DFT results

BaZn2Sb2 in #62, (111) surface plane
functional: r²SCAN+rVV10
surface energy σ: 0.69 J/m²

ErAsTe in #62
functional: HSE06
remark: 4f levels left out
computed band gap: 0.54 eV

titanium(II) sulfide in #194
functional: PBEsol
shear modulus μ: 100 GPa
E: 246 GPa

GdCuO2 in R-3m
functional: r²SCAN+U+rVV10
elongation of the equilibrium crystal habit: 1.394
flatness of the Wulff construction: 1
Wulff area fraction of the main facet family: 77 %
average surface energy of the equilibrium crystal shape: 0.97 J/m²
5 nm particle formation energy: -2.426 eV atom⁻¹
Wulff crystal sphericity: 0.86

MoIn31P32 in #215
functional: r²SCAN+rVV10
cell volume per atom: 25.3 Å³/atom

Y16CuW7O48 in #1
functional: r2SCAN
shear modulus μ: 65 GPa
E: 169 GPa

Rb2Se2S in Cmc21
functional: r²SCAN+rVV10
shear modulus μ: 9 GPa
E: 22 GPa

BaDyCuTe3 in Cmcm, (011) surface
functional: r2SCAN
surface energy σ: 0.37 J/m²